{"compound": "reduced-density amorphous InGaZnO₄ (ρ = 5.24 g cm⁻³)", "system": "In atom (bonded to 5 O at 2.02 to 2.35 Å), defect-free, quenched sample 5", "method": "LAK on r2SCAN geometries", "remark": "such values missed their lab check, which had only other elements; a learned potential made the glass", "quadrupole coupling C_Q of ¹¹⁵In [MHz]": 229}
{"compound": "the gas-phase dissociative ionization e⁻ + Hf(NHMe)(OMe)3 → Hf(OMe)3 + NHMe⁺ (rearranged) + 2 e⁻", "method": "PBE0-D3(BJ)//ωB97X-D3(BJ)", "remark": "not checked against measurements", "thermochemical threshold energy at 0 K [eV]": 10.10}
{"compound": "monoclinic HfO₂", "space_group": "P2₁/c", "system": "point defect Cᵢ, net spin 1 μB at charge -1 and 0 μB at charge -2, in a metastable form at charge -1", "method": "HISS", "remark": "one charge is never the lowest (negative U); such values missed their lab check", "vertical emission energy if radiative (electron capture at charge -1) [eV]": 1.28, "vertical photoionization energy (electron release from charge -2) [eV]": 3.75}
{"compound": "transition state of the gas-phase reaction HfCpCl3 + Si(OH)(OSiH3)3 → HfCp(OH)Cl2 + SiCl(OSiH3)3", "system": "singlet path; second reactant: a molecular model of a lone silanol; surface modeled: silica", "method": "ωB97X-D3(BJ)", "remark": "another of the model's groups binds in the highest saddle, which may lie too low", "Hf-Cl distance (breaking bond) [Å]": 2.95, "Hf-Cl Mayer bond order (breaking bond)": 0.31, "Si-O distance (breaking bond) [Å]": 1.82, "Si-O Mayer bond order (breaking bond)": 0.83, "Hf-O distance (forming bond) [Å]": 2.13, "Hf-O Mayer bond order (forming bond)": 0.54}
{"compound": "hydrogen-terminated silicon (100)-(2×1) with one hydrogen atom at each end of every dimer", "system": "band of the symmetric Si-O stretch of O bonded to C and Si (mixed with the Si-C stretch of CH2 bonded to C and Si; one mode per cell) at the reacting site after the step Si-H* + Si(nPr)(OMe)3 → Si-Si(nPr)(OMe)2* + MeOH, 1.2 nm² cell", "method": "PBEsol", "remark": "not checked against measurements; the product may have lower forms; rough, from few k-points", "infrared intensity (per cell, summed over both in-plane directions) [km/mol]": 82}
{"compound": "antipolar Pbca phase of ZrO₂ with Lu and Nb substituted on 3.12% and 3.12% of the cation sites, respectively", "system": "stress-free, one quasi-random Zr30LuNbO64 cell", "method": "r2SCAN+rVV10", "mean Bader charge of Lu [e]": 2.22, "mean Bader charge of Zr [e]": 2.69, "mean Bader charge of Nb [e]": 2.88, "mean Bader charge of O [e]": -1.34}
{"compound": "α-cristobalite SiO2(101) with 4.9 single silanols per nm²", "system": "N atom (in C8H18MoN2; bonded to C and Mo; accepting an H bond from O; one of 2 alike) of the adsorbed product of the step O-Mo(NtBu)2(NMe2)* + H → O-Mo(NtBu)2* + HNMe2 (earlier: Mo(NtBu)2(NMe2)2 binds at O-H and loses NMe2 as HNMe2), coverage 0.61 per nm²", "method": "r2SCAN ΔSCF on r2SCAN+rVV10 geometries", "remark": "not checked against measurements; the product may have lower forms", "core-level N 1s binding-energy shift (relative to N bonded to C and Mo in gaseous Mo(NtBu)2(NMe2)2) [eV]": 0.76, "initial-state part of the N 1s shift (relative to N bonded to C and Mo in gaseous Mo(NtBu)2(NMe2)2) [eV]": 1.08, "final-state (screening) part of the N 1s shift (relative to N bonded to C and Mo in gaseous Mo(NtBu)2(NMe2)2) [eV]": -0.32}
{"compound": "gaseous Ga(EtCp)", "system": "name: (ethylcyclopentadienyl)gallium", "method": "binary-encounter-Bethe (BEB) theory on Hartree-Fock orbitals with an ωB97M-V threshold", "remark": "not checked against measurements", "total electron-impact ionization cross section at 70 eV [Å²]": 19.3, "total electron-impact ionization cross section at 100 eV [Å²]": 18.6, "total electron-impact ionization cross section at 200 eV [Å²]": 14.8, "total electron-impact ionization cross section at 500 eV [Å²]": 8.79, "total electron-impact ionization cross section at 1000 eV [Å²]": 5.40}
{"compound": "formation of cyclo[C(CHC)CH(O)CCHCHCH]* and H* from cyclo[C(CHC)CH(O)CHCHCHCH]* on the Ru(10-15) facet", "method": "harmonic transition-state theory on r2SCAN+rVV10//rev-vdW-DF2", "remark": "the same calculation in rev-vdW-DF2 missed its lab check on barriers", "log10 of the forward rate constant in s⁻¹ (200 °C)": -2.0, "log10 of the forward rate constant in s⁻¹ (300 °C)": 0.6, "log10 of the forward rate constant in s⁻¹ (400 °C)": 2.5, "log10 of the backward rate constant in s⁻¹ (300 °C, per site at unit coverages)": 2.9}
{"compound": "reactant complex of the gas-phase reaction Ru(C2H5)Cp(CO)2 + cyclo[OSiH2OSiH2OSiH2OSiH2] → Ru(OSiH2OSiH2OSiH2OSiH2CH2CH3)Cp(CO)2", "system": "singlet; second reactant: a molecular model of a siloxane ring of four Si; surface modeled: silica", "method": "ωB97X-D3(BJ)", "entropy at 298 K and 1 bar relative to the separated reactants [J/(mol K)]": -181.3, "total Hirshfeld charge on the first reactant's atoms [e]": 0.07}
{"compound": "ferroelectric orthorhombic O₂Zr", "system": "point defect B_Zr, with the pure elements as reservoirs", "method": "rev-vdW-DF2 with HSE06 band edges", "remark": "not checked against measurements", "formation energy with Fermi level in mid gap [eV]": 5.23, "most stable charge with Fermi level in mid gap [e]": -1}
{"compound": "OH-terminated amorphous Al₂O₃ (7.2 OH nm⁻²)", "system": "trimethylaluminium adsorbed, 1.11 nm² cell", "method": "optB88-vdW//r2SCAN+rVV10", "remark": "not checked against measurements; includes a surface proton's move; one patch of a glass that a learned potential made; the slab has a lower form", "molecular adsorption energy (negative if bound) [eV]": -1.78}
{"compound": "gaseous GeOI2", "system": "name: diiodooxogermanium", "method": "PBE0-D3(BJ)//ωB97X-D3(BJ)", "remark": "not checked against measurements; probably a little low, as the bonds to iodine come out too short", "vertical electron affinity [eV]": 1.56, "anion vertical detachment energy [eV]": 3.51}
{"compound": "bare TiN(100)", "system": "bis(ethylcyclopentadienyl)ruthenium adsorbed on a full inhibitor layer of benzenethiol (bound by PhSH → C6H5S* + ½ H2; 2.8 per nm²), less one molecule per cell,, 1.78 nm² cell", "method": "transition-state theory on optB88-vdW//r2SCAN+rVV10", "remark": "not checked against measurements; its electronic state is in doubt; with estimated vibrations", "Arrhenius activation energy of molecular desorption (250 °C) [eV]": 0.96, "log10 of the rate constant of molecular desorption in s⁻¹ (150 °C)": 6.7, "log10 of the rate constant of molecular desorption in s⁻¹ (250 °C)": 9.0, "log10 of the rate constant of molecular desorption in s⁻¹ (350 °C)": 10.4}
{"compound": "gas-phase dissociative electron attachment e⁻ + InH2(NEtMe) → InH2⁻ + NEtMe", "method": "B2GP-PLYP-D3(BJ)//ωB97X-D3(BJ)", "remark": "not checked against measurements", "thermochemical threshold energy at 0 K [eV]": 1.43}
{"compound": "wurtzite CdS", "system": "point defect Co_Cd, in the growth that favours it most, with chemical potentials relative to the elements of 0 eV for Co and -0.55 eV for Cd", "method": "r2SCAN+rVV10 with HSE06 band edges", "remark": "not checked against measurements", "formation energy with Fermi level at valence band top (charge +1) [eV]": 0.04, "formation energy with Fermi level at valence band top (charge 0) [eV]": 0.26, "formation energy with Fermi level at valence band top (charge -1) [eV]": 2.84, "formation energy with Fermi level in mid gap [eV]": 0.26}